With DD-r2SCAN, we obtain for Mn at an interstitial site (Mnᵢ) in zincblende Si₀.₅Ge₀.₅ (an ordered alloy, net spin 5 μB at charge +2 and 4 μB at charge +1) (remark: such values missed their lab check) a free-to-bound emission linewidth at 0 K (electron capture in charge state +2) of 0.09 eV and a full width at half maximum of the emission band at 0 K for hole capture at charge +1 of 0.10 eV.

Calculations on Au on Hf's site in monoclinic HfO2 (space group P21/c) (net spin 0 μB at charge -1 and 1 μB at charge -2) with DFT-HSE06 (remark: the host also self-traps holes; such values missed their lab check) yield a full width at half maximum of the emission band at 0 K for hole capture at charge -2 of 0.57 eV.

Calculations on an Ag dopant on a Si site (Ag(Si)) in 4H-SiC (on the hexagonal site of Si, net spin 1 μB at charge -2 and 0 μB at charge -3, in a metastable form at charge -3) with DFT-r2SCAN (remark: such values missed their lab check) yield a full width at half maximum of the emission band at 0 K for hole capture at charge -3 of 0.31 eV.

Calculations on a Ni dopant on a Ga site (Ni(Ga)) in zincblende GaAs (space group F4̄3m) (net spin 3 μB at charge 0 and 2 μB at charge -1) with DFT-r2SCAN (remark: such values missed their lab check) yield a free-to-bound emission linewidth at 0 K (electron capture in charge state 0) of 0.10 eV and a full width at half maximum of the emission band at 0 K for hole capture at charge -1 of 0.10 eV.